DFT results

substrate-free (0001) slab of 4 cation planes cut from hexagonal La2O3 (space group P-3m1), indexed using lattice parameters 3.9, 3.9 and 6.1 Å, 2×2 simulation cell, 1 NH3 per 53 Å² added to each of the two surfaces; r²SCAN+rVV10 (remark: not checked against measurements); surface stress f_xx (x along the 7.86 Å cell edge, tensile > 0): 2.83 N/m; surface stress perpendicular to the 7.86 Å cell edge (tensile positive): 2.85 N/m; magnitude of the surface shear stress along the 7.86 Å cell edge: 0.01 N/m